Simulation summary

Q: What does LDA give for monoclinic Bi₃SbTe₆ (space group P2₁/m, monoclinic) (remark: doubtful: it includes the strain energy of another functional's geometry)?
A: The formation energy is -0.12 eV/atom.

Task: estimate the r2SCAN+SOC result for an orthorhombic Ca₃Ir₂Zn₃(001) slab (space group Cmcm, orthorhombic) (7.4 Å film) (remark: doubtful: it includes the strain energy of another functional's geometry).
Answer: surface energy 0.89 J/m2

Q: What does LDA give for orthorhombic HfTi₃Pt₆ (space group Amm2, orthorhombic)?
A: The density of states within about 0.4 eV of the Fermi level is 0.684 states/eV per atom.

Q: What does PBEsol give for Zr3Fe2Ir (space group P4/mmm)?
A: The density of states within about 0.2 eV of the Fermi level is 0.626 states/eV per atom, the spin polarisation near the Fermi level is 47.79 %, the shear modulus (Hill average) is 50.05 GPa, the Young's modulus (Hill average) is 137.0 GPa, the elastic constant C11 is 236.5 GPa and the elastic constant C12 is 142.8 GPa.

Q: What does MS1 give for a monoclinic CsVS₂(100) slab (space group C2/c, monoclinic) (10.2 Å film) (remark: doubtful)?
A: The spin polarisation near the Fermi level is 13.22 %.

Task: estimate the HSE06 result for the (101) surface of La4Sc (space group I4/mmm) (10.7 Å film) (remark: doubtful: it includes the strain energy of another functional's geometry).
Answer: surface energy 0.92 J/m2

Q: What does HSE06 give for an orthorhombic AuAgCu₂(110) slab (space group Pmmm, orthorhombic) (4.4 Å film)?
A: The density of states within about 0.2 eV of the Fermi level is 0.218 states/eV per atom.

Task: estimate the PBEsol result for orthorhombic La₃Zn₂Ga (space group Cmmm, orthorhombic).
Answer: lowest optical phonon at the zone centre (negative if imaginary) 20.52 cm⁻¹